DFT results

At the PET-MAD-S 1.6 (machine-learned potential) level, the orthorhombic Ti2MoSi6 (001) surface in C222 (6.5 Å thick film) shows a surface energy per unit area of 1.96 J m-2.